A random O atom in a-In–Ga–Zn–O with cation ratio In:Ga:Zn = 3:1:2 (pristine structure) was studied in r2SCAN with half a core hole (remark: such values missed their lab check; a learned potential made the glass), where its spectral center of mass of the oxygen K-edge XAS within 528–548 eV, after 1 eV broadening and alignment to the measured ZnO peak, mean over 32 sites equals 538.65 eV, its centre of gravity of the oxygen K-edge X-ray absorption from 528 to 548 eV, with 1 eV broadening and the energy scale set by the measured ZnO peak, smallest of 32 site values equals 538.26 eV, its highest O K-edge XAS centroid among 32 sites (528–548 eV window, 1 eV broadening, aligned to the experimental peak of ZnO) equals 539.39 eV, its dispersion (1 s.d.) of oxygen K-edge X-ray absorption centroids across 32 sites equals 0.27 eV, its site-averaged O K-edge XANES centroid for O coordinated by 3 In (4 sites, range 528–548 eV, broadening 1 eV, aligned to the experimental ZnO peak) equals 538.53 eV and its O K-edge XANES centroid over 528–548 eV, mean of the 8 sites coordinated to 3 In and 1 Zn, with 1 eV broadening and energies calibrated to the measured ZnO peak equals 538.50 eV.